DFT results

the second transition state in the aqueous oxidation of the Si-Si bond of SiF-Si at a corner of a ten-atom cage cut from silicon and capped with H, as on a (111) face (a cluster model of silicon) by H2O2 with HF (3 further explicit waters, etchant at 1 mol/L, its parts already together, multistep oxidation; at this point: Si-O forms, Si-Si breaks, O-O breaks and H transfer) was studied in B3LYP-D4/C-PCM, where its Si–Si(leaving group) distance equals 2.499 angstrom and its magnitude of the imaginary frequency ν‡ equals 316 cm-1.
the intermediate in the aqueous oxidation of the Si-Si bond of SiH(SiH3)2-SiH3 (a cluster model of silicon) by HO2⁻ (1 further explicit water, etchant at 1 mol/L, multistep oxidation; at this point: with the bond whole) was studied in B3LYP-D4/C-PCM, where its Si–Si(leaving group) distance equals 2.381 angstrom.
the second intermediate in the aqueous cleavage of the Si-Si bond of SiH2-Si on an edge of a ten-atom cage cut from silicon and capped with H, as on a (100) face (a cluster model of silicon) by F⁻ with NH4⁺ (3 further explicit waters, etchant at 1 mol/L, its parts already together, associative path; at this point: with the bond broken and a new group on the center) was studied in B3LYP-D4/C-PCM, where its Si–Si(leaving group) distance equals 3.540 angstrom, its new Si–F bond length equals 1.660 angstrom and its angle of the new bond relative to the bond to the leaving group equals 163 °.
Within B3LYP-D4/C-PCM, transition state 2 for oxidative attack of aqueous ClO⁻ on the Si-Si bond of the Si model cluster SiF3-SiH3 (3 further explicit waters, etchant at 1 mol/L, multistep oxidation; at this point: 2 Si-O bonds form, Si-Si breaks, O-Cl breaks and 2 H transfers) is found to have a Si–Si(leaving group) distance of 2.402 angstrom, a magnitude of the imaginary frequency ν‡ of 492 cm-1, a length of the partially formed Si-O bond of 2.052 angstrom and an angle of the bond being formed to the leaving-group bond of 80 °.
the first intermediate in the aqueous cleavage of the Si-Si bond of Si(OH)3-SiH2F (a cluster model of silicon) by HF (3 further explicit waters, etchant at 1 mol/L, associative path; at this point: adduct) was studied in B3LYP-D4/C-PCM, where its Si–Si(leaving group) distance equals 2.342 angstrom, its new Si–F bond length equals 1.777 angstrom and its angle of the new bond relative to the bond to the leaving group equals 82 °.
the third transition state of the wet etch of Si by aqueous OH⁻, for cleavage of the Si-Si bond of the cluster SiH(SiH3)2-SiH3 (no further explicit waters, etchant at 1 mol/L, associative path; at this point: H transfer) was studied in B3LYP-D4/C-PCM, where its Si–Si(leaving group) distance equals 4.008 angstrom and its magnitude of the imaginary frequency ν‡ equals 1155 cm-1.
the intermediate in the aqueous cleavage of the Si-Si bond of SiH2-Si on an edge of a ten-atom cage cut from silicon and capped with H, as on a (100) face (a cluster model of silicon) by water (helped by H3PO4) (3 further explicit waters, etchant at 1 mol/L, direct path with no adduct; at this point: with the bond broken and a new group on the center) was studied in B3LYP-D4/C-PCM, where its Si–Si(leaving group) distance equals 4.072 angstrom, its new Si–O bond length equals 1.682 angstrom and its angle of the new bond relative to the bond to the leaving group equals 47 °.
Within B3LYP-D4/C-PCM, the intermediate in the aqueous oxidation of the Si-Si bond of SiHF2-SiH3 (a cluster model of silicon) by H2O2 with HF (3 further explicit waters, etchant at 1 mol/L, its parts already together, multistep oxidation; at this point: adduct) is found to have a Si–Si(leaving group) distance of 2.353 angstrom, a new Si–O bond length of 1.900 angstrom and an angle of the new bond relative to the bond to the leaving group of 91 °.
Within B3LYP-D4/C-PCM, the first transition state in the aqueous oxidation of the Si-Si bond of Si(OH)3-SiH2PH2 (a cluster model of phosphorus-doped silicon) by HO2⁻ (3 further explicit waters, etchant at 1 mol/L, multistep oxidation; at this point: Si-O forms) is found to have a Si–Si(leaving group) distance of 2.331 angstrom, a magnitude of the imaginary frequency ν‡ of 91 cm-1, a length of the partially formed Si-O bond of 2.414 angstrom and an angle of the bond being formed to the leaving-group bond of 76 °.
Within ωB97X-D3(BJ), the gas-phase oxidative addition Ru(cod)(CO)2 + Si2H6 -> Ru(SiH3)2(cod)(CO)2 (cod = 1,5-cyclooctadiene) (cod: 1,5-cyclooctadiene) is found to have a cleaved Si-Si bond distance in the product of 3.00 angstrom, a Mayer bond order between the formerly bonded Si atoms in the product of 0.13, a shorter new Ru-Si bond length in the product of 2.40 angstrom, a Mayer bond order of the shorter newly formed Ru-Si bond in the product of 0.81, a longer new Ru-Si bond length in the product of 2.44 angstrom and a MBO of the longer newly formed Ru–Si bond in the product of 0.78.
Within B3LYP-D4/C-PCM, the third intermediate in the aqueous cleavage of the Si-Si bond of SiH3-SiH3 (a cluster model of silicon) by F⁻ (1 further explicit water, etchant at 1 mol/L, associative path; at this point: with the bond broken and a new group on the center) is found to have a Si–Si(leaving group) distance of 4.506 angstrom.
the second transition structure in the aqueous cleavage of the silicon-silicon bond of SiF3-SiH(SiH3)2 (a cluster model of silicon) by F⁻ (3 further explicit waters, etchant at 1 mol/L, associative path; at this point: Si-O forms) was studied in B3LYP-D4/C-PCM, where its Si–Si(leaving group) distance equals 2.360 angstrom, its magnitude of the imaginary frequency ν‡ equals 68 cm-1, its length of the partially formed Si-O bond equals 2.654 angstrom and its angle of the bond being formed to the leaving-group bond equals 80 °.
the third transition state in the aqueous cleavage of the Si-Si bond of Si(OH)2-Si on an edge of a ten-atom cage cut from silicon and capped with H, as on a (100) face (a cluster model of silicon) by water (helped by H3PO4) (3 further explicit waters, etchant at 1 mol/L, associative path; at this point: H transfer) was studied in B3LYP-D4/C-PCM, where its Si–Si(leaving group) distance equals 4.449 angstrom and its magnitude of the imaginary frequency ν‡ equals 706 cm-1.
the first intermediate in the aqueous cleavage of the Si-Si bond of SiH(SiH3)2-SiH3 (a cluster model of silicon) by OH⁻ (2 further explicit waters, etchant at 1 mol/L, associative path; at this point: adduct) was studied in B3LYP-D4/C-PCM, where its Si–Si(leaving group) distance equals 2.341 angstrom, its new Si–O bond length equals 1.847 angstrom and its angle of the new bond relative to the bond to the leaving group equals 98 °.
the third transition state of the wet etch of Si by aqueous HF2⁻, for cleavage of the Si-Si bond of the cluster SiH(SiH3)2-SiH3 (2 further explicit waters, etchant at 1 mol/L, associative path; at this point: H transfer) was studied in B3LYP-D4/C-PCM, where its Si–Si(leaving group) distance equals 3.684 angstrom and its magnitude of the imaginary frequency ν‡ equals 486 cm-1.
the transition state in the aqueous oxidation of the Si-Si bond of SiH2(SiH3)-SiH3 (a cluster model of silicon) by H2O2 with HCl (3 further explicit waters, etchant at 1 mol/L, its parts already together, one-step oxidation; at this point: 2 Si-O bonds form, Si-Si breaks, O-O breaks and 2 H transfers) was studied in B3LYP-D4/C-PCM, where its Si–Si(leaving group) distance equals 2.413 angstrom, its magnitude of the imaginary frequency ν‡ equals 457 cm-1, its length of the partially formed Si-O bond equals 2.669 angstrom and its angle of the bond being formed to the leaving-group bond equals 44 °.
Within B3LYP-D4/C-PCM, the intermediate in the aqueous cleavage of the Si-Si bond of Si(SiH3)2(OH)-SiH3 (a cluster model of silicon) by water (helped by NH3) (3 further explicit waters, etchant at 1 mol/L, direct path with no adduct; at this point: with the bond broken and a new group on the center) is found to have a Si–Si(leaving group) distance of 4.063 angstrom.
Within B3LYP-D4/C-PCM, intermediate 1 in the cleavage of the Si-Si bond of SiH2(SiH3)-SiH3, a cluster model of silicon, by F⁻ in water (6 further explicit waters, etchant at 1 mol/L, associative path; at this point: adduct) is found to have a Si–Si(leaving group) distance of 2.439 angstrom, a new Si–F bond length of 1.999 angstrom and an angle of the new bond relative to the bond to the leaving group of 177 °.
the first transition state in the aqueous oxidation of the Si-Si bond of SiF2-Si on an edge of a ten-atom cage cut from silicon and capped with H, as on a (100) face (a cluster model of silicon) by H2O2 with HF (3 further explicit waters, etchant at 1 mol/L, its parts already together, multistep oxidation; at this point: Si-O forms and H transfer) was studied in B3LYP-D4/C-PCM, where its Si–Si(leaving group) distance equals 2.361 angstrom, its magnitude of the imaginary frequency ν‡ equals 498 cm-1, its length of the partially formed Si-O bond equals 2.011 angstrom and its angle of the bond being formed to the leaving-group bond equals 86 °.
the second transition state in the aqueous oxidation of the Si-Si bond of SiH(OH)-SiH2 in the ring SiH(OH)(SiH2)5 (a cluster model of amorphous silicon) by peracetic acid (3 further explicit waters, etchant at 1 mol/L, multistep oxidation; at this point: Si-O forms, Si-Si breaks and O-O breaks) was studied in B3LYP-D4/C-PCM, where its Si–Si(leaving group) distance equals 2.446 angstrom and its magnitude of the imaginary frequency ν‡ equals 394 cm-1.
Within B3LYP-D4/C-PCM, the second transition state in the aqueous cleavage of the Si-Si bond of Si(OH)3-Si(OH)3 (a cluster model of silicon) by water (3 further explicit waters, in pure water, associative path; at this point: Si-Si breaks) is found to have a Si–Si(leaving group) distance of 2.890 angstrom and a magnitude of the imaginary frequency ν‡ of 141 cm-1.
Within B3LYP-D4/C-PCM, the first intermediate along the aqueous NH2O⁻-mediated breaking of the Si-Si bond in SiH(OH)2-SiH3 (model cluster for silicon) (3 further explicit waters, etchant at 1 mol/L, associative path; at this point: adduct) is found to have a Si–Si(leaving group) distance of 2.369 angstrom.
the second intermediate in the aqueous cleavage of the Si-Si bond of SiHF-Si on an edge of a ten-atom cage cut from silicon and capped with H, as on a (100) face (a cluster model of silicon) by water (helped by NH3) (3 further explicit waters, etchant at 1 mol/L, associative path; at this point: with the bond broken and a new group on the center) was studied in B3LYP-D4/C-PCM, where its Si–Si(leaving group) distance equals 4.182 angstrom, its new Si–O bond length equals 1.646 angstrom and its angle of the new bond relative to the bond to the leaving group equals 43 °.
the first intermediate in the aqueous cleavage of the Si-Si bond of SiH(OH)-Si on an edge of a ten-atom cage cut from silicon and capped with H, as on a (100) face (a cluster model of silicon) by HF2⁻ with NH4⁺ (3 further explicit waters, etchant at 1 mol/L, its parts already together, associative path; at this point: adduct) was studied in B3LYP-D4/C-PCM, where its Si–Si(leaving group) distance equals 2.491 angstrom, its new Si–F bond length equals 1.804 angstrom and its angle of the new bond relative to the bond to the leaving group equals 173 °.
Within B3LYP-D4/C-PCM, the second transition state in the aqueous cleavage of the Si-Si bond of SiH(OH)-Si on an edge of a ten-atom cage cut from silicon and capped with H, as on a (100) face (a cluster model of silicon) by acid hydrolysis with H3O⁺ (3 further explicit waters, etchant at 1 mol/L, direct path with no adduct; at this point: 2 H transfers) is found to have a Si–Si(leaving group) distance of 4.093 angstrom and a magnitude of the imaginary frequency ν‡ of 662 cm-1.